{"formula": "Mn6Co5Pt", "sg": "Immm", "case": "(001) surface, 12.1 Å film", "xc": "PBEsol", "γ_surf [J m-2]": 2.80}
{"formula": "TaTiCoRu5", "sg": "Pm", "xc": "SevenNet-0 (machine-learned potential)", "G_Hill [GPa]": 36.78, "Young's modulus E in the Hill approximation [GPa]": 104.8, "highest zone-center phonon frequency of the computed cell [cm⁻¹]": 212.9, "TaTiCo₆–TaTiRu₆ mixing energy (Pmm2 endmembers as reference) [meV per atom]": 6.596, "Poisson's ratio from the Hill-averaged bulk and shear moduli": 0.424, "polycrystalline longitudinal sound velocity [km s⁻¹]": 4.931}
{"formula": "Al2 Eu1 Ga2 (100)", "sg": "I4/mmm, #139", "case": "4.2 Å film", "xc": "PBEsol", "γ_surf [J m-2]": 1.11}
{"formula": "Al1 Ba2 O6 Ta1", "sg": "Fm3̄m, #225", "case": "neutral Ta-on-Al antisite defect, 40-atom cell, from the pure elements", "xc": "PBEsol", "formation energy E_f [eV]": 2.14}
{"formula": "Ga3 In1 Se3 Te1", "sg": "P1, #1", "case": "neutral Ga-site vacancy (site 1 of 6), 32-atom cell, from the pure elements", "xc": "optB88-vdW", "remark": "doubtful: it includes the strain energy of another functional's geometry", "formation energy E_f [eV]": 1.68}
{"formula": "CuZn2P2O8", "sg": "P-1", "case": "(001) surface, 6.1 Å film", "xc": "HSE06", "ionization potential (IP) [eV]": 8.78}
{"formula": "Al1 C3 Hf2 Ta1", "sg": "R3m, #160", "case": "neutral C-on-Al antisite defect, 28-atom cell", "xc": "MS-PBEl", "density of states N(E) averaged over approximately E_F ± 0.4 eV [states/eV per atom]": 0.302}
{"formula": "Nb2 Ta2 Ti1 (110)", "sg": "C2/m, #12", "case": "4.3 Å film", "xc": "HISS", "density of states N(E) averaged over approximately E_F ± 0.2 eV [states/eV per atom]": 0.934}
{"formula": "GeSiO4", "sg": "I-4", "case": "In substituting for Si, 20% In", "xc": "r2SCAN", "net μ_spin per cell [μ_B]": 1, "highest spin magnetic moment among all atomic sites [μ_B]": 0.163}
{"formula": "Ag5 Cu2", "sg": "R3̄m, #166", "xc": "PBEsol", "V/N [Å³ per atom]": 15.3}
{"formula": "Mn1 Te2", "sg": "Cmcm, #63", "case": "Al replacing Mn, 1 in 8", "xc": "rVV10", "substitution energy [eV]": 0.35}
{"formula": "Sr3La4O9", "sg": "R3", "xc": "r2SCAN", "E_form [eV per atom]": -3.37}
{"formula": "Cl5 Cs4 Tl1", "sg": "I4, #79", "case": "neutral Tl self-interstitial, 40-atom cell, from the pure elements", "xc": "r2SCAN", "formation energy E_f [eV]": 1.49}
{"formula": "S4 Sn1 Te1", "sg": "P2/m, #10", "case": "isolated sheet, 4 layers", "xc": "PBEsol+D3(BJ)", "CBM depth below vacuum [eV]": 5.21}
{"formula": "γ-MoC", "xc": "r2SCAN", "density of states N(E) averaged over approximately E_F ± 0.4 eV [states/eV per atom]": 0.214}
{"formula": "As3 P1 Ru2", "sg": "Pm, #6", "case": "Pb replacing P, 1 in 4", "xc": "r2SCAN", "substitution energy [eV]": 2.45}